{"compound": "francium sodium lithium telluride (Fr4NaLi3Te4)", "space_group": "#121", "method": "r²SCAN", "formation energy per atom [eV atom⁻¹]": -1.21}